Calculated properties

Q: What does DFT (r2SCAN) give for Li on Ga's site next to S on N's site in wurtzite GaN [P63mc] (charge -1, atom: S with 1 Li at 2.22 Å and 3 Ga at 2.22 to 2.23 Å, part of the defect)?
A: The Bader charge of S (ground state) is -1.03 e.

Task: estimate the DFT (r2SCAN) result for Be on Si's site next to S on C's site in 4H-SiC [P63mc] (4H polytype, charge 0, on the C site with 4 Si at 1.89 Å and the Si site with 4 C at 1.89 to 1.90 Å, atom: S with 1 Be at 2.12 Å and 3 Si at 2.16 to 2.17 Å, part of the defect).
Answer: Bader charge of S (ground state) -1.59 e

Q: What does DFT (r2SCAN) give for substitutional indium on the hafnium site adjacent to substitutional sulfur on the oxygen site in monoclinic hafnium oxide [P21/c] (charge +3, on the O site with 4 Hf at 2.14 to 2.25 Å, atom: S with 2 O at 1.60 to 1.62 Å, 1 In at 2.59 Å and 3 Hf at 2.67 to 3.28 Å, part of the defect)?
A: The Bader charge of S (ground state) is 1.16 e.

Task: estimate the r²SCAN on r²SCAN+rVV10 geometries result for an S atom (in F2S; bonded to 2 F, and to 2 N of the surface) of reacted SF6 (split into F2S (on N) and 4 × F (on Si)) on bare β-Si3N4(0001) (coverage 0.67 per nm²) (remark: the surface is metastable, as it has a lower form; other products may be lower).
Answer: Bader charge of S (ground state) 3.52 e, Bader charge of S (with the core hole, counting its charge) 2.15 e and adsorbate's gain of Bader electrons with the core hole (which overstates the charge transfer) 1.81